Computed values

r2SCAN meta-GGA gives monoclinic La8Co3Ru (Cm) a formation energy of 0.01 eV/atom.
r²SCAN+rVV10 gives tetragonal ZnH2Cl2 (P4_2/mmc) a nearest neighbours (H–H) of 0.74 Å and a nearest neighbours (Zn–Cl) of 2.27 Å.